Ga5PAs3Sb(11-20) [R3m], d_slab = 4.0 Å; GAM (remark: doubtful: it includes the strain energy of another functional's geometry); surface energy σ 0.29 J/m²
Mg4Pt2Ag [R-3m], (10-11) surface, 11.5 Å film; r2SCAN+SOC (remark: doubtful: it includes the strain energy of another functional's geometry); surface energy σ 1.29 J/m²
SrCaNiZn [R3m], (11-20) surface, 8.3 Å film; MS0 (remark: doubtful: it includes the strain energy of another functional's geometry); surface energy σ 0.71 J/m²
Cu2SiS3(100) [Cmc21], d_slab = 16.2 Å; mBEEF (remark: doubtful: it includes the strain energy of another functional's geometry); surface energy σ 0.14 J/m²
AlAg2(010) [P21/m], d_slab = 10.4 Å; HISS (remark: doubtful: it includes the strain energy of another functional's geometry); surface energy σ 1.02 J/m²
AlMoSb(100) [I4mm], d_slab = 8.6 Å; SevenNet-0 (machine-learned potential); surface energy σ 0.91 J/m²
AlKS2(001) [C2/c], d_slab = 10.1 Å; MS-PBEl (remark: doubtful: it includes the strain energy of another functional's geometry); surface energy σ 0.47 J/m²
Zn2Au2Ti(001) [Cmcm], d_slab = 8.6 Å; HSEsol (remark: doubtful: it includes the strain energy of another functional's geometry); surface energy σ 1.51 J/m²
Sr2ScBiO6 [R-3], (11-20) surface, 11.6 Å film; SevenNet-0 (machine-learned potential); surface energy σ 0.89 J/m²
Co5GeSi4(110) [P4/m], d_slab = 9.1 Å; PET-OMat-S (machine-learned potential); surface energy σ 1.26 J/m²
YGeBi [Cmcm], (001) surface, 10.4 Å film; hybrid DFT (HSE06) (remark: doubtful: it includes the strain energy of another functional's geometry); surface energy σ 0.71 J/m²
In3Mg8(001) [C2/m], d_slab = 11.1 Å; DFT (r2SCAN); surface energy σ 0.73 J/m²